DFT results

Q: What does RPBE give for tungsten cluster (n = 6) on a bare TiN(111) substrate with an titanium-terminated surface (lowest-energy structure found, unreacted with the surface) (remark: the same calculation in r2SCAN+rVV10 missed its lab check; a larger cell may hold a lower, longer shape; the slab's magnetism may be an artefact)?
A: The energy per atom relative to the bulk metal is 1.27 eV, the binding energy per atom against free atoms (positive if bound) is 6.39 eV, the energy to split into adsorbed clusters of 4 and 2 atoms is 1.38 eV and the energy to split into adsorbed clusters of 3 and 3 atoms is 1.62 eV.

Q: What does rev-vdW-DF2 give for Mo_2/α-cristobalite SiO2(101), F coverage 4.9 per nm² (lowest-energy structure found, unreacted with the surface) (remark: the same calculation in r2SCAN+rVV10 missed its lab check; a cluster changed between flat and heaped in this method)?
A: The energy per atom relative to the bulk metal is 4.38 eV and the binding energy per atom against free atoms (positive if bound) is 2.38 eV.

Task: estimate the r2SCAN+rVV10 result for Cu4 cluster on freestanding monolayer MoS2 with one in 16 top S atoms missing (lowest-energy structure found, unreacted with the surface) (remark: this method missed its lab check).
Answer: energy per atom relative to the bulk metal 1.03 eV and binding energy per atom against free atoms (positive if bound) 3.11 eV

Task: estimate the rev-vdW-DF2 result for a 2-atom Co cluster on Si(100)-(2×1), with one NH2 and one H on each dimer, and every NH2 on the same side of the row (lowest form found, including any reaction with the surface) (remark: the same calculation in r2SCAN+rVV10 missed its lab check; an atom lies within the surface; it reacts with the surface, and a lower structure may well be missing).
Answer: energy per atom relative to the bulk metal 1.17 eV and binding energy per atom against free atoms (positive if bound) 4.00 eV

Q: What does DFT (PBEsol) give for the clean m-HfO2(-111) surface with an adsorbed Mo_4 cluster (lowest-energy structure found, unreacted with the surface) (remark: the same calculation in r2SCAN+rVV10 missed its lab check)?
A: The energy per atom relative to the bulk metal is 2.60 eV, the binding energy per atom against free atoms (positive if bound) is 4.52 eV and the energy to split into adsorbed clusters of 2 and 2 atoms is 3.09 eV.